## Ti2PtCu (space group I4/mmm, no. 139)
r2SCAN meta-GGA results
DOS(EF): 0.88 per eV per atom

## Cu3TiTe4 (space group P-43m, no. 215)
r2SCAN+rVV10 results
interband ε2 at 3 eV: 8.9
interband ε2 at 5 eV: 8.6

## KGdFeO3 (space group Cmcm, no. 63)
r2SCAN+U results
onset of opposite-spin states below the top of the valence band: 0.33 eV
CBM offset between the two spin channels: 0.55 eV

## CsRb2GaAs2 (space group Ibam)
r2SCAN+rVV10 results
density of states effective mass for electrons: 0.18 m0
conduction band effective density of states Nc at 300 K: 1.9e+18 cm⁻³
energy offset of the second conduction band from the first: 1.21 eV
mh: 1.6 m0
valence band DOS mass: 2.2 m0
300 K effective density of valence-band states NV: 8.4e+19 cm⁻³